Simulation summary

the erbium silver tungsten oxide ErAgW2O8 in C2/m was studied in DFT (r2SCAN), where its density-of-states mass of conduction electrons equals 5.8 mₑ, its effective density of states in the conduction band at 300 K equals 3.5e+20 per cm³, its energy separation between the two lowest conduction bands equals 0.07 eV, its hole mass equals 3.1 mₑ, its density of states effective mass of holes equals 5.8 mₑ and its NV (300 K) equals 3.5e+20 per cm³.
Within r2SCAN+U, the magnesium uranium fluoride MgUF5 in C2/c is found to have a density-of-states mass of conduction electrons of 0.35 mₑ, an effective density of states in the conduction band at 300 K of 5.1e+18 per cm³, an energy separation to the next conduction band of the same spin of 0.54 eV, an energy separation to the opposite-spin conduction band minimum of 0.14 eV, a hole mass of 44 mₑ and a density of states effective mass of holes of 16 mₑ.
CuSnH2F8 in P-1 was studied in r2SCAN+rVV10, where its density-of-states mass of conduction electrons equals 7.8 mₑ, its effective density of states in the conduction band at 300 K equals 5.5e+20 per cm³, its energy separation to the next conduction band of the same spin equals 2.31 eV, its energy separation to the opposite-spin conduction band minimum equals 2.35 eV, its hole mass equals 41 mₑ and its density of states effective mass of holes equals 19 mₑ.
the copper iron fluoride CuFeF5 in P-1 was studied in r2SCAN+U, where its density-of-states mass of conduction electrons equals 9.0 mₑ, its effective density of states in the conduction band at 300 K equals 6.7e+20 per cm³, its energy separation to the next conduction band of the same spin equals 0.56 eV, its hole mass equals 17 mₑ, its density of states effective mass of holes equals 21 mₑ and its NV (300 K) equals 2.4e+21 per cm³.
Within DFT (r2SCAN), α-cupric molybdate is found to have a density-of-states mass of conduction electrons of 7.2 mₑ, an effective density of states in the conduction band at 300 K of 4.8e+20 per cm³, an energy separation to the next conduction band of the same spin of 0.00 eV, an energy separation to the opposite-spin conduction band minimum of 0.17 eV, a hole mass of 18 mₑ and a density of states effective mass of holes of 7.1 mₑ.
the rubidium strontium niobium sulfide RbSrNbS4 in P21/m was studied in r2SCAN+rVV10, where its density-of-states mass of conduction electrons equals 1.7 mₑ, its effective density of states in the conduction band at 300 K equals 5.4e+19 per cm³, its energy separation between the two lowest conduction bands equals 0.26 eV, its hole mass equals 1.5 mₑ, its density of states effective mass of holes equals 3.9 mₑ and its NV (300 K) equals 1.9e+20 per cm³.
the yttrium tungsten nitride YWN3 in R3c was studied in DFT (r2SCAN), where its density-of-states mass of conduction electrons equals 4.4 mₑ, its effective density of states in the conduction band at 300 K equals 2.3e+20 per cm³, its energy separation between the two lowest conduction bands equals 0.23 eV, its hole mass equals 1.5 mₑ, its density of states effective mass of holes equals 4.9 mₑ and its NV (300 K) equals 2.7e+20 per cm³.
the strontium lead selenide Sr2PbSe3 in Immm was studied in r2SCAN+rVV10, where its density-of-states mass of conduction electrons equals 0.98 mₑ, its effective density of states in the conduction band at 300 K equals 2.4e+19 per cm³, its energy separation between the two lowest conduction bands equals 0.97 eV, its hole mass equals 0.47 mₑ, its density of states effective mass of holes equals 2.4 mₑ and its NV (300 K) equals 9.4e+19 per cm³.
Rb5Cl2F3 in C2/m was studied in r2SCAN+rVV10, where its density-of-states mass of conduction electrons equals 0.46 mₑ, its effective density of states in the conduction band at 300 K equals 7.9e+18 per cm³, its energy separation between the two lowest conduction bands equals 1.80 eV, its hole mass equals 4.1 mₑ, its density of states effective mass of holes equals 6.2 mₑ and its NV (300 K) equals 3.8e+20 per cm³.
Within r2SCAN+rVV10, the potassium lithium plutonium bromide KLiPuBr6 in P-31c is found to have a density-of-states mass of conduction electrons of 13 mₑ, an effective density of states in the conduction band at 300 K of 1.2e+21 per cm³, an energy separation to the next conduction band of the same spin of 0.00 eV, an energy separation to the opposite-spin conduction band minimum of 1.14 eV, a hole mass of 3.8 mₑ and a density of states effective mass of holes of 2.6 mₑ.
alluaudite-type KCu4(AsO4)3 was studied in DFT (r2SCAN), where its density-of-states mass of conduction electrons equals 11 mₑ, its effective density of states in the conduction band at 300 K equals 8.8e+20 per cm³, its energy separation to the next conduction band of the same spin equals 0.00 eV, its hole mass equals 5.0 mₑ, its density of states effective mass of holes equals 5.0 mₑ and its NV (300 K) equals 2.8e+20 per cm³.
Within DFT (r2SCAN), NaBiCrMoO8 in I-4 is found to have a density-of-states mass of conduction electrons of 6.3 mₑ, an effective density of states in the conduction band at 300 K of 3.9e+20 per cm³, an energy separation between the two lowest conduction bands of 0.54 eV, a hole mass of 4.4 mₑ, a density of states effective mass of holes of 8.5 mₑ and a NV (300 K) of 6.2e+20 per cm³.
Within r2SCAN+rVV10, Ca3As2P in P-62m is found to have a density-of-states mass of conduction electrons of 0.71 mₑ, an effective density of states in the conduction band at 300 K of 1.5e+19 per cm³, an energy separation between the two lowest conduction bands of 0.32 eV, a hole mass of 0.52 mₑ, a density of states effective mass of holes of 0.82 mₑ and a NV (300 K) of 1.9e+19 per cm³.
C11H9N3O2S in P21 was studied in r2SCAN+rVV10, where its density-of-states mass of conduction electrons equals 3.7 mₑ, its effective density of states in the conduction band at 300 K equals 1.8e+20 per cm³, its energy separation between the two lowest conduction bands equals 0.06 eV, its hole mass equals 3.4 mₑ, its density of states effective mass of holes equals 5.4 mₑ and its NV (300 K) equals 3.1e+20 per cm³.
the gadolinium aluminum hydride GdAlH6 in R-3m was studied in DFT (r2SCAN), where its density-of-states mass of conduction electrons equals 0.50 mₑ, its effective density of states in the conduction band at 300 K equals 8.9e+18 per cm³, its energy separation to the next conduction band of the same spin equals 0.35 eV, its hole mass equals 0.85 mₑ, its density of states effective mass of holes equals 5.3 mₑ and its NV (300 K) equals 3.1e+20 per cm³.
Within DFT (r2SCAN), ZrTi2Pt4Sb4 in I-42m is found to have a density-of-states mass of conduction electrons of 1.0 mₑ, an effective density of states in the conduction band at 300 K of 2.6e+19 per cm³, an energy separation between the two lowest conduction bands of 0.19 eV, a hole mass of 1.1 mₑ, a density of states effective mass of holes of 3.2 mₑ and a NV (300 K) of 1.4e+20 per cm³.
the potassium vanadium sulfide KVS2 in C2/c was studied in r2SCAN+rVV10, where its density-of-states mass of conduction electrons equals 8.2 mₑ, its effective density of states in the conduction band at 300 K equals 5.9e+20 per cm³, its energy separation to the next conduction band of the same spin equals 0.00 eV, its hole mass equals 3.6 mₑ, its density of states effective mass of holes equals 6.3 mₑ and its NV (300 K) equals 4e+20 per cm³.
Within DFT (r2SCAN), TlScSb2O8 in Cmmm is found to have a density-of-states mass of conduction electrons of 0.30 mₑ, an effective density of states in the conduction band at 300 K of 4.1e+18 per cm³, an energy separation between the two lowest conduction bands of 2.54 eV, a hole mass of 2.0 mₑ, a density of states effective mass of holes of 2.1 mₑ and a NV (300 K) of 7.7e+19 per cm³.
the bismuth scandium chromium oxide Bi3ScCr2O12 in C2/c was studied in DFT (r2SCAN), where its density-of-states mass of conduction electrons equals 2.5 mₑ, its effective density of states in the conduction band at 300 K equals 9.6e+19 per cm³, its energy separation between the two lowest conduction bands equals 0.08 eV, its hole mass equals 2.0 mₑ, its density of states effective mass of holes equals 2.8 mₑ and its NV (300 K) equals 1.2e+20 per cm³.
Within DFT (r2SCAN), Al5C3N in P63/mmc is found to have a density-of-states mass of conduction electrons of 0.84 mₑ, an effective density of states in the conduction band at 300 K of 1.9e+19 per cm³, an energy separation between the two lowest conduction bands of 0.09 eV, a hole mass of 1.8 mₑ, a density of states effective mass of holes of 3.1 mₑ and a NV (300 K) of 1.4e+20 per cm³.
Within r2SCAN+rVV10, the cesium rubidium terbium chloride Cs2RbTbCl6 in P21/c is found to have a density-of-states mass of conduction electrons of 3.1 mₑ, an effective density of states in the conduction band at 300 K of 1.3e+20 per cm³, an energy separation between the two lowest conduction bands of 0.00 eV, a hole mass of 18 mₑ, a density of states effective mass of holes of 15 mₑ and a NV (300 K) of 1.5e+21 per cm³.
Within r2SCAN+rVV10, MoTeSe in P-3m1 is found to have a density-of-states mass of conduction electrons of 2.1 mₑ, an effective density of states in the conduction band at 300 K of 7.6e+19 per cm³, an energy separation between the two lowest conduction bands of 0.47 eV, a hole mass of 1.2 mₑ, a density of states effective mass of holes of 1.8 mₑ and a NV (300 K) of 5.9e+19 per cm³.
ZnSc2GeO6 in R3 was studied in DFT (r2SCAN), where its density-of-states mass of conduction electrons equals 0.52 mₑ, its effective density of states in the conduction band at 300 K equals 9.5e+18 per cm³, its energy separation between the two lowest conduction bands equals 1.33 eV, its hole mass equals 2.3 mₑ, its density of states effective mass of holes equals 3.1 mₑ and its NV (300 K) equals 1.4e+20 per cm³.
NH4MnBr3 in P63 was studied in r2SCAN+U+rVV10, where its density-of-states mass of conduction electrons equals 0.67 mₑ, its effective density of states in the conduction band at 300 K equals 1.4e+19 per cm³, its energy separation to the next conduction band of the same spin equals 0.09 eV, its hole mass equals 4.1 mₑ, its density of states effective mass of holes equals 7.0 mₑ and its NV (300 K) equals 4.6e+20 per cm³.
Within DFT (r2SCAN), the strontium yttrium fluoride SrY2F8 in C2 is found to have a density-of-states mass of conduction electrons of 3.8 mₑ, an effective density of states in the conduction band at 300 K of 1.9e+20 per cm³, an energy separation between the two lowest conduction bands of 0.31 eV, a hole mass of 4.2 mₑ, a density of states effective mass of holes of 8.7 mₑ and a NV (300 K) of 6.4e+20 per cm³.
RbLaTiS4 in P21/m was studied in r2SCAN+rVV10, where its density-of-states mass of conduction electrons equals 3.8 mₑ, its effective density of states in the conduction band at 300 K equals 1.9e+20 per cm³, its energy separation between the two lowest conduction bands equals 0.08 eV, its hole mass equals 1.4 mₑ, its density of states effective mass of holes equals 2.9 mₑ and its NV (300 K) equals 1.3e+20 per cm³.
C22H13ClN2 in P-1 was studied in r2SCAN+rVV10, where its density-of-states mass of conduction electrons equals 5.2 mₑ, its effective density of states in the conduction band at 300 K equals 3e+20 per cm³, its energy separation between the two lowest conduction bands equals 0.18 eV, its hole mass equals 3.2 mₑ, its density of states effective mass of holes equals 4.9 mₑ and its NV (300 K) equals 2.7e+20 per cm³.
MgGa2TeO6 in C2/c was studied in DFT (r2SCAN), where its density-of-states mass of conduction electrons equals 1.6 mₑ, its effective density of states in the conduction band at 300 K equals 5.3e+19 per cm³, its energy separation between the two lowest conduction bands equals 1.07 eV, its hole mass equals 4.2 mₑ, its density of states effective mass of holes equals 9.4 mₑ and its NV (300 K) equals 7.3e+20 per cm³.
Within r2SCAN+U, trinickel tellurate in P21/c is found to have a density-of-states mass of conduction electrons of 0.37 mₑ, an effective density of states in the conduction band at 300 K of 5.7e+18 per cm³, an energy separation to the next conduction band of the same spin of 0.69 eV, a hole mass of 3.6 mₑ, a density of states effective mass of holes of 3.2 mₑ and a NV (300 K) of 1.4e+20 per cm³.
Within DFT (r2SCAN), CaBeAsF in P4/nmm is found to have a density-of-states mass of conduction electrons of 0.55 mₑ, an effective density of states in the conduction band at 300 K of 1e+19 per cm³, an energy separation between the two lowest conduction bands of 0.48 eV, a hole mass of 0.43 mₑ, a density of states effective mass of holes of 3.7 mₑ and a NV (300 K) of 1.8e+20 per cm³.
SrAgAs in P63/mmc was studied in DFT (r2SCAN), where its density-of-states mass of conduction electrons equals 0.039 mₑ, its effective density of states in the conduction band at 300 K equals 2e+17 per cm³, its energy separation between the two lowest conduction bands equals 0.58 eV, its hole mass equals 0.18 mₑ, its density of states effective mass of holes equals 0.34 mₑ and its NV (300 K) equals 5.1e+18 per cm³.
Al2GeTe4 in I-4 was studied in r2SCAN+rVV10, where its density-of-states mass of conduction electrons equals 1.0 mₑ, its effective density of states in the conduction band at 300 K equals 2.6e+19 per cm³, its energy separation between the two lowest conduction bands equals 0.45 eV, its hole mass equals 0.50 mₑ, its density of states effective mass of holes equals 1.6 mₑ and its NV (300 K) equals 5.2e+19 per cm³.